[rev-vdW-DF2] the reaction CH3N(CH3)CH2CH(O)N(CH3)CH3* → CH3N(CH3)CH2CHN(CH3)CH3* + O* on Co(0001): C-O distance in the transition state (breaking bond) = 2.36 Å, magnitude of the transition state's imaginary frequency (rigid slab) = 49 cm-1, net Bader charge on the adsorbate in the transition state = -0.47 e, zero-point correction to the forward barrier = -0.06 eV
[rev-vdW-DF2] the reaction HCOOH* → HCO* + OH* on Ru(0001) precovered with 11.8 F per nm², 1.02 nm² cell (remark: the barrier may be too high, as the path starts above the reactants' lowest state): C-O distance in the transition state (breaking bond) = 2.09 Å, magnitude of the transition state's imaginary frequency (rigid slab) = 202 cm-1, net Bader charge on the adsorbate in the transition state = -0.29 e, zero-point correction to the forward barrier = -0.11 eV
[rev-vdW-DF2] CH3C(O)2CHC(CH3)O* dissociation to acac* and O* on Rh(100), acac: acetylacetonate: C-O distance in the transition state (breaking bond) = 1.96 Å, magnitude of the transition state's imaginary frequency (rigid slab) = 233 cm-1, net Bader charge on the adsorbate in the transition state = -1.30 e, zero-point correction to the forward barrier = -0.03 eV
[rev-vdW-DF2] O atom transfer from adsorbed CH3O to the Si-terminated Mo5Si3(110) surface, leaving CH3*: C-O distance in the transition state (breaking bond) = 2.24 Å, magnitude of the transition state's imaginary frequency (rigid slab) = 254 cm-1, net Bader charge on the adsorbate in the transition state = -1.14 e, zero-point correction to the forward barrier = -0.16 eV
[rev-vdW-DF2] CO2* → CO* + O* on Al/Co-terminated CoAl(110) with 6.6 CO per nm² already adsorbed, supercell area of 0.91 nm² (remark: the layer rearranges into a higher form than its reference, and a lower one may exist): C-O distance in the transition state (breaking bond) = 1.68 Å, magnitude of the transition state's imaginary frequency (rigid slab) = 349 cm-1, net Bader charge on the adsorbate in the transition state = -1.28 e, zero-point correction to the forward barrier = -0.03 eV
[rev-vdW-DF2] HCO* → CH* + O* on Al/Cu-terminated θ-CuAl2(101): C-O distance in the transition state (breaking bond) = 1.88 Å, magnitude of the transition state's imaginary frequency (rigid slab) = 373 cm-1, net Bader charge on the adsorbate in the transition state = -2.55 e, zero-point correction to the forward barrier = -0.06 eV